Calculated properties

r2SCAN with a full core hole gives an O atom (of a hydroxyl; neighbours Zn at 2.01 Å (which has 4 O), In at 2.28 Å (6 O), In at 2.30 Å (5 O); H at 0.987 Å; 0.99 Å from the defect) at interstitial H (charge +1; as a hydroxyl; nearest metals Zn at 2.4 Å, In at 2.6 Å, In at 2.7 Å, Zn at 2.9 Å and Zn at 3.0 Å) in InGaZnO4 (amorphous, quench rate = 3 K/ps) (broadening width 1 eV, energies corrected to reproduce the experimental peak in ZnO) (remark: such values missed their lab check; a learned potential made the glass) an O K-edge XANES onset energy at σ = 0.25 Mb of 533.49 eV, a centroid energy of the O K-edge absorption spectrum between 528 and 548 eV of 539.18 eV, an O K-edge XANES peak energy (peak 1 of 3) of 535.2 eV, an O K-edge NEXAFS peak energy (2nd peak out of 3) of 538.3 eV and a position of the 3rd of 3 oxygen K-edge X-ray absorption peaks of 545.3 eV.